When KLiTaNbO₆ in No. 146 is calculated with PBEsol (remark: doubtful: the cell and its end members may not have kept one structure), the alloy formation enthalpy from the R3 parent compounds KLiTa₂O₆ and KLiNb₂O₆ is 3.326 meV per atom.